Computed values

With DFT (PBEsol), we obtain for HfFe₂O₄ (Fd-3m, No. 227) a DOS near EF (about ±0.4 eV) of 0.534 states/eV per atom, a spin polarization P close to the Fermi level of -99.91 % and a largest atomic spin magnetic moment of 3.567 μ_B. Calculations on As substituting for Se (site 7 of 7) in Nb2W2SSe7 (Pm) (1 in 14) with optB88-vdW yield a DOS near EF (about ±0.4 eV) of 0.435 states/eV per atom. With r2SCAN meta-GGA, we obtain for rock-salt tantalum monocarbide (Fm-3m, No. 225) a DOS near EF (about ±0.4 eV) of 0.298 states/eV per atom. Calculations on a neutral missing tantalum atom (site 1 of 2) in Ta₄ZrC₅ (C2/m, No. 12) (30-atom supercell) with DFT (PBEsol) yield a DOS near EF (about ±0.4 eV) of 0.257 states/eV per atom.